[HSE06 on r2SCAN geometries] amorphous In-Ga-Zn oxide (In:Ga:Zn = 3:1:2), O atom (bonded to 1 In, 1 Ga and 1 Zn; 2.63 Å from the defect) at two interstitial H from a split H2 (charge 0; as one H on metal and a hydroxyl; the metals nearest to either H are Zn at 1.6 Å, Zn at 1.9 Å, Ga at 2.3 Å, Zn at 2.5 Å and In at 2.7 Å) (remark: such values missed their lab check; a learned potential made the glass; includes a lasting rearrangement of the glass): quadrupole coupling C_Q of ¹⁷O = 4.81 MHz
[HSE] 2H-AlN, Zr_Al-Mg_Al pair, charge -1, spin 1/2, about Cs symmetry, nucleus: Mg with 4 N at 2.00 to 2.07 Å, part of the defect, 2.94 Å from the atom with the most spin (remark: the isotropic part lacks core polarization): isotropic ²⁵Mg hyperfine coupling a = 0.10 MHz, axial ²⁵Mg hyperfine coupling b (A∥ = a + 2b) = 0.18 MHz
[r2SCAN on r2SCAN+rVV10 geometries] fluorinated (-111) facet of m-HfO2 (θ_F = 18.3 nm⁻²), surface Hf atom (bonded to 5 F and O, and to N of the adsorbate; 0.7 Å below the adsorbate-free surface's top heavy atom) beside intact adsorbed ZrCp(NMe2)3, coverage 0.76 per nm² (remark: the surface is metastable, as it has a lower form; partly dissociated, with a bond stretched by over 18%; a bond of the surface opens): Bader charge of Hf (ground state) = 2.73 e
[HSE06 ΔSCF on r2SCAN geometries] beta-Ga2O3 (C2/m), S_O-C_O pair, charge 0, on the O site with 3 Ga at 1.84 to 1.94 Å, atom: Ga with 5 O at 1.95 to 2.26 Å and 1 C at 1.98 Å, 2.0 Å from the defect (remark: such values missed their lab check, which had only other elements): core-level Ga 2p binding-energy shift (relative to the same site in the perfect crystal) = -0.39 eV, core-level Ga 2p binding-energy shift (relative to the mean over Ga's sites in the perfect crystal) = -0.43 eV
[LAK on r2SCAN geometries] In2O3 in the amorphous phase, O atom (of a hydroxyl; neighbours In at 2.08 Å (which has 4 O), In at 2.31 Å (5 O); H at 0.968 Å; 0.97 Å from the defect) at interstitial H (charge -1; as a hydroxyl; nearest metals In at 2.7 Å, In at 2.8 Å, In at 2.9 Å, In at 3.2 Å and In at 3.7 Å) (remark: such values missed their lab check; a learned potential made the glass; metals trap two of the electrons, and in HSE06 such forms are almost never as stable as charge +1): quadrupole coupling C_Q of ¹⁷O = -6.51 MHz, field-gradient asymmetry η = 0.51
[r²SCAN] amorphous ternary oxide containing indium and zinc in a mole ratio of 1 to 2, O atom (bonded to 4 Zn; 3.90 Å from the defect) at interstitial H (charge -1; as H on metal; nearest metals In at 1.9 Å, Zn at 2.0 Å, In at 2.2 Å, In at 3.2 Å and In at 3.2 Å) (remark: not checked against measurements; a learned potential made the glass; usually not the lowest form at this charge; without the cell's charged background, about 0.2 eV higher per unit of positive charge; with the core hole its sign may differ): initial-state O 1s binding-energy shift (relative to its element's mean in the defect-free film) = 0.18 eV, initial-state O 1s binding-energy shift (relative to the same atom without the defect) = -0.08 eV
[r2SCAN+rVV10//rev-vdW-DF2] reaction HCOOH* → HCO* + OH* on Ru(0001) precovered with 2.9 tmm per nm², 1.02 nm² cell, tmm: trimethylenemethane (remark: the same calculation in rev-vdW-DF2 missed its lab check on clean surfaces' barriers): activation barrier from the adsorbed reactant = 0.24 eV, energy of the transition state less that on the clean surface, both relative to the gas = 0.16 eV
[TASK on r2SCAN+rVV10 geometries] polar Pca2_1 HfO2(001) slab between the (110) faces of two molybdenum electrodes shorted together, 8 cation planes thick, bcc Mo strained to fit the film, abrupt single-domain model, polarization counted from cubic fluorite, with 1/2 O added for each outermost cation at its top interface, polarized toward the top interface (remark: not checked against measurements): out-of-plane electric field in the film (negative if it opposes the polarization) = -1.2 MV/cm
[PBE0-D3(BJ)/SMD//B3LYP-D4] reaction of Si(NH2)2F-N(SiH3)2 (cluster model of silicon nitride) with HO2⁻ in water that cleaves the Si-N bond of the cluster while leaving the O-O bond of HO2⁻ intact, 3 further explicit waters, etchant at 1 mol/L, associative path (remark: this method missed its lab check; the change with temperature is unreliable; probably overstates the barrier, as another protonated group would leave first; ωB97M-V's Si-N barriers are far below those from measured etch rates): log10 of the Eyring rate per bond in s⁻¹ (80 °C, 1 mol/L of etchant) = 1.9
[r²SCAN] GaN (space group P63mc) doped with 1.2×10²¹ cm⁻³ F (2.78% of the N sublattice), periodic array of neutral dopants, at the undoped r2SCAN lattice, site symmetry m (remark: not checked against measurements; another form is close in energy, and other methods may prefer it): lattice strain along c if the cell were freed = 0.488 %, lattice strain perpendicular to c if the cell were freed = 0.047 %, linear lattice strain per dopant density = 1.59 Å³, theoretical change in the band gap from the dopants' lattice strain alone = -0.054 eV
[PW6B95-D3(BJ)//ωB97X-D3(BJ) (ωB97X-V for some structures)] protonolysis reaction WH2(O)F2(g) + H2(g) → WH3(O)F(g) + HF(g) (remark: the same calculation in ωB97M-V missed its lab check on activation energies): activation enthalpy at 298 K (from separated reactants, singlet path) = 112.0 kJ/mol
[rev-vdW-DF2] TiN(111), with a full layer of O in the places of the next N, and H on one O in three, band of the bend of OH bonded to three Ti (6 modes per cell) at the reacting site before the step O-H* + MoO2Cl2 → O-MoO2Cl* + HCl, 0.9 nm² cell (remark: such values missed their lab check in r2SCAN+rVV10; an idealized termination; less sure, as it couples to atoms that were held): harmonic wavenumber (intensity-weighted mean) = 622 cm-1
[LDA on r2SCAN+rVV10 geometries] a shorted capacitor of wurtzite Al0.67Sc0.33N (0001) between Pt(111) electrodes, 8 cation planes thick, ordered alloy with zigzag chains of the rarer cation, fcc Pt strained to fit the film, single domain, with 1/3 O added for each outermost cation at its top interface (remark: not checked against measurements; an interface reacted; such voltages were far off in lab checks, mostly with the wrong sign): built-in voltage (top electron barrier minus bottom, at zero displacement field) = -0.64 V
[HSE06 + one-dimensional multiphonon theory] corundum (Al2O3), vanadium substitutional on aluminum, net spin 2 μB at charge 0 and 3 μB at charge -1 (remark: such values missed their lab check badly, and real capture can be far faster): direct multiphonon capture cross-section at 300 K (electron capture at charge 0) = 1.1e-20 cm², direct multiphonon capture cross-section at 150 K (electron capture at charge 0) = 1.1e-20 cm², direct multiphonon capture cross-section at 450 K (electron capture at charge 0) = 1.9e-20 cm², direct multiphonon capture coefficient at 300 K (electron capture at charge 0) = 2e-13 cm³/s, activation energy of the capture cross-section near 300 K (electron capture at charge 0) = 0.02 eV
[DFT-LDA] parallel bilayer of GaSe-type InTe in AbbA BccB stacking, sites lettered from the bottom, anions in capitals (remark: not checked against measurements): theoretical band gap = 0.96 eV
[HSE] missing As atom with added H near the Al2O3-on-As-terminated-GaAs(001) interface, 0.7 Å into the GaAs from interface 1, the upper As-terminated (001) face of GaAs against Al2O3 (remark: one site in one model; the defect moves or rebonds away from this site; includes a wider rearrangement of the stack; its depth differs with its charge; not checked against measurements): binding energy (positive if bound) relative to interstitial H 7.3 Å into the GaAs (Fermi level at the VBM of GaAs) = 1.76 eV
[RPBE] Co_5/IrO2(110) (clean surface), lowest form found, unreacted with the surface (remark: the same calculation in r2SCAN+rVV10 missed its lab check; rests on an intact structure that is metastable against reacting with the surface; the thin slab distorts): energy to split into adsorbed clusters of 3 and 2 atoms = 1.03 eV
[r2SCAN+rVV10//rev-vdW-DF2] the reaction CH3CHCH2* → CH2CHCH2* + H* on Ir(211) precovered with 7.3 CO per nm², 1.09 nm² cell (remark: the same calculation in rev-vdW-DF2 missed its lab check on clean surfaces' barriers; the layer rearranges into a higher form than its reference, and a lower one may exist; the layer has a lower arrangement that the search missed; the barrier may be too high, as the path starts above the reactants' lowest state): activation barrier from the adsorbed reactant = 0.35 eV
[harmonic transition-state theory on RPBE//rev-vdW-DF2] Al(CH3)3F(ads) → Al(CH3)3(ads) + F(ads) on RuAl(110) with mixed Al/Ru termination (remark: a bond is so stretched that an adsorbate may be little more than its pieces; only an estimate, as no saddle converged): log10 of the forward rate constant in s⁻¹ (200 °C) = 10.8, log10 of the forward rate constant in s⁻¹ (300 °C) = 11.1, log10 of the forward rate constant in s⁻¹ (400 °C) = 11.4
[r²SCAN] SiGe (F-43m) at a substitutional V doping level of 7.3×10²⁰ cm⁻³ (Ge-site dopant fraction x = 3.12%), ordered alloy, periodic array of neutral dopants, at the undoped r2SCAN lattice, no spin-orbit coupling (remark: not checked against measurements): theoretical band gap of the undoped host = 0.774 eV
[r2SCAN+rVV10] hydroxylated rutile SnO2(110) with 4.7 terminal OH and 4.7 μ-OH per nm², reaction O-H* + Sn(dmamp)2 → O-Sn(dmamp)* + Hdmamp (first ligand exchange; dmamp = 1-dimethylamino-2-methyl-2-propoxo), 1.29 nm² cell (remark: sensitive to the slab's thickness): length of the new Sn-O bond in the product = 2.05 Å
[PBEsol on HSE06 geometries] alpha-quartz SiO2 (P3221), Zr_Si-Hf_Si pair, charge -1, spin 1/2, about C1 symmetry, nucleus: Hf with 4 O at 1.92 to 1.95 Å, part of the defect, 3.06 Å from the atom with the most spin (remark: hardly checked against measurements for such a metal; a lower, rearranged state exists; the isotropic part lacks core polarization): isotropic ¹⁷⁷Hf hyperfine coupling a = 154 MHz, axial ¹⁷⁷Hf hyperfine coupling b (A∥ = a + 2b) = 14.0 MHz
[HSE06-D3(BJ)//r2SCAN+rVV10] NiF2(110) facet, reaction Ni* + F* + Si(CH3)3(OCH3)(g) → Ni(OCH3)* + SiF(CH3)3(g) at a top Ni atom (originally bonded to 5 F), 1.20 nm² cell (remark: not checked against measurements): reaction energy of the ligand's uptake = -0.49 eV
[r2SCAN+rVV10] β-Si3N4(0001) surface terminated with 6.0 NH2 and 6.0 NH per nm², band of the scissor of NH2 bonded to Hf and Si (one mode per cell) at the reacting site after the step N-Hf(NH2)(NEtMe)2* + NH3 → N-Hf(NH2)2(NEtMe)* + HNEtMe (earlier: Hf(NEtMe)4 binds at N-H and loses NEtMe as HNEtMe, then NH3 replaces the grafted group's NEtMe with NH2, releasing HNEtMe), 1.5 nm² cell (remark: not checked against measurements; the product may have lower forms): infrared intensity (per cell, field normal to the surface) = 4.3 km/mol